Fe-Pt-Pd-Ni compound Fe5PtPd3Ni (P4mm, No. 99)
functional: SevenNet-l3i5 (machine-learned potential)
remark: without LO-TO splitting
highest phonon wavenumber at q = 0 (without LO–TO splitting): 334 1/cm

Sn2TiPbO6 (P4mm)
functional: MACE-MPA-0 (machine-learned potential)
remark: doubtful: it relaxed to a cell whose proportions differ from the given one's by over 8%; without LO-TO splitting
highest phonon wavenumber at q = 0 (without LO–TO splitting): 843 1/cm

Zr-Co compound Zr5Co (Cmmm, No. 65)
functional: PET-OMat-S (machine-learned potential)
remark: without LO-TO splitting
highest phonon wavenumber at q = 0 (without LO–TO splitting): 198 1/cm

C3NH5I, two-dimensional crystal, keeping the C3NH5Br lattice
functional: DFT-r2SCAN
remark: without LO-TO splitting
highest phonon wavenumber at q = 0 (without LO–TO splitting): 3193 1/cm

L12 UAl3, uniaxial [001] strain of +2.25%
functional: DFT-PBEsol
remark: not the ground state; without LO-TO splitting
highest phonon wavenumber at q = 0 (without LO–TO splitting): 286 1/cm

mercury lead sulfide (HgPb4S5) (R-3m, No. 166)
functional: MACE-MPA-0 (machine-learned potential)
remark: without LO-TO splitting
highest phonon wavenumber at q = 0 (without LO–TO splitting): 254 1/cm

thortveitite-type Mn2V2O7, -2.4% isotropic strain within the (001) plane
functional: PBEsol+U
remark: without LO-TO splitting
highest phonon wavenumber at q = 0 (without LO–TO splitting): 814 1/cm

Ge7S5Se2 (C2/m, No. 12)
functional: MACE-MPA-0 (machine-learned potential)
remark: without LO-TO splitting
highest phonon wavenumber at q = 0 (without LO–TO splitting): 228 1/cm

Ti-Ta compound Ti2Ta5 (R-3m, No. 166)
functional: MACE-MPA-0 (machine-learned potential)
remark: without LO-TO splitting
highest phonon wavenumber at q = 0 (without LO–TO splitting): 200 1/cm

Y-Nb-Zn compound Y5NbZn6 (Immm, No. 71)
functional: PET-MAD-S 1.6 (machine-learned potential)
remark: without LO-TO splitting
highest phonon wavenumber at q = 0 (without LO–TO splitting): 188 1/cm

Co2Cu5Ni5 (C2/m)
functional: SevenNet-0 (machine-learned potential)
remark: without LO-TO splitting
highest phonon wavenumber at q = 0 (without LO–TO splitting): 252 1/cm

zirconium chromium arsenide (ZrCrAs) (Pnma, No. 62)
functional: DFT-PBEsol
remark: without LO-TO splitting
highest phonon wavenumber at q = 0 (without LO–TO splitting): 304 1/cm

InAl3NSb3 (Pmm2, No. 25)
functional: DFT-PBEsol
remark: without LO-TO splitting
highest phonon wavenumber at q = 0 (without LO–TO splitting): 363 1/cm

WIr5 (Amm2)
functional: PET-MAD-S 1.6 (machine-learned potential)
remark: without LO-TO splitting
highest phonon wavenumber at q = 0 (without LO–TO splitting): 188 1/cm

NaHSe (P4/nmm)
functional: SevenNet-l3i5+D3(BJ) (machine-learned potential)
remark: without LO-TO splitting
highest phonon wavenumber at q = 0 (without LO–TO splitting): 2275 1/cm

C5H11NO2 (P2_1/c, No. 14), at a pressure of 4 GPa
functional: MACE-MPA-0+D3(BJ) (machine-learned potential)
remark: without LO-TO splitting
highest phonon wavenumber at q = 0 (without LO–TO splitting): 3440 1/cm